First-principles data

## triclinic Al3As5In4P2 (P1), Sn_As (site 2 of 5), 1-in-10 replacement
DFT-PBEsol results
remark: doubtful
energy of substitution: 1.50 eV

## pyrochlore In2O7Si2, Sb_Si, 1-in-8 replacement
DFT-r2SCAN results
remark: doubtful
energy of substitution: 5.94 eV

## L12 Ir3Ti (Pm-3m), Zr_Ti, 1-in-8 replacement
MS-PBEl results
remark: doubtful: it includes the strain energy of another functional's geometry
energy of substitution: 0.24 eV

## Cd3Zn2S2Se3 (Cm), As substituting for Se (next to 1 Cd and 3 Zn), 1 in 9
MACE-MPA-0+D3(BJ) (machine-learned potential) results
energy of substitution: 1.54 eV